1. KGaPbS4 (I-4): r²SCAN volume per atom 29.7 Å³ per atom